First-principles data

hexagonal AsFeHf (#189) was studied in DFT (PBEsol) (remark: not the ground state), where its volume equals 14.6 Å³ per atom.
Within r2SCAN meta-GGA, cubic FK₃S (#221) is found to have an electron effective mass of 0.35 electron masses.
Within MACE-MPA-0 (machine-learned potential), Sc2NiGa2 (Amm2) is found to have a formation energy of -0.60 eV per atom.
HfMgTi2P2 (I4mm) was studied in SevenNet-0 (machine-learned potential), where its elastic constant C44 equals 25.03 GPa, its Poisson's ratio (Hill average) equals 0.382, its longitudinal speed of sound in a polycrystal equals 4.936 km/s, its transverse speed of sound in a polycrystal equals 2.160 km/s and its elastic Debye temperature equals 287.8 K.
Within PET-OMat-S (machine-learned potential), rhombohedral Co₃Ni₄ (#146) (remark: without LO-TO splitting) is found to have a highest zone-center phonon of 270 cm⁻¹.
Within DFT (PBEsol), monoclinic Ge₂Nb₂Si₄W (#12) (under uniaxial strain of +2% in the [001] direction) is found to have a density of states within about 0.2 eV of the Fermi level of 0.276 states/eV per atom, an energy relative to the unstrained cell of 6.374 meV/atom and a uniaxial stress, positive in tension of 6.878 GPa.
Within HSE06 hybrid DFT, tetragonal Al₄CCa₄N₃P₄ (#107) is found to have a theoretical band gap of 0.00 eV.
Within r2SCAN meta-GGA, PbSi6C3Ge4 (R3m) is found to have a formation energy of 0.40 eV per atom.